Simulation summary

Task: estimate the r²SCAN result for NiRhAu2 in P4mm.
Answer: volume 15 Å3/atom

Task: estimate the r²SCAN result for Cs3BiPa2O9 in P-3m1.
Answer: volume 17 Å3/atom